## Mo (110), bare, reaction GaMe3 → C3H8Ga* + H* (by C-H scission; GaMe3 = trimethylgallium) at a full inhibitor layer of aniline (bound by aniline → C6H6N* + ½ H2; 2.6 per nm²), 1.54 nm² surface unit cell, gas-phase pressure of 10 Pa
transition-state theory on optB88-vdW//r2SCAN+rVV10 results
remark: not checked against measurements; the inhibitors move aside, over an unknown barrier; with estimated vibrations
log10 of the net rate per site in s⁻¹, ignoring competing reactions (150 °C): -13.5
log10 of the net rate per site in s⁻¹, ignoring competing reactions (250 °C): -11.1
log10 of the net rate per site in s⁻¹, ignoring competing reactions (350 °C): -9.5

## W (110), bare, reaction MoCp2H2 → MoC10H10* + H* + H* (in which further bonds part too; MoCp2H2 = bis(cyclopentadienyl)dihydridomolybdenum), 1.13 nm² surface unit cell, gas-phase pressure of 10 Pa
transition-state theory on optB88-vdW//r2SCAN+rVV10 results
remark: r2SCAN+rVV10 missed its lab check on sticking probabilities; assumes that the H is carried off; no saddle was found; other bonds change too; the adsorbed molecule has a nearly broken bond; the path is probably at a poor site; with estimated vibrations
log10 of the net rate per site in s⁻¹, ignoring competing reactions (150 °C): 2.7
log10 of the net rate per site in s⁻¹, ignoring competing reactions (250 °C): 4.1
log10 of the net rate per site in s⁻¹, ignoring competing reactions (350 °C): 4.1
log10 of the net rate per site in s⁻¹, ignoring competing reactions (450 °C): 4.1